{"compound": "PtCuAl6", "space_group": "Pmmm", "system": "Zn substituting for Al (site 1 of 3), 1 in 24", "method": "r2SCAN", "remark": "doubtful", "energy of substitution [eV]": 0.3}
{"compound": "La4Si2Sb", "space_group": "I-42d", "system": "Ni substituting for Si, 1 in 8", "method": "PBEsol", "energy of substitution [eV]": 1.6}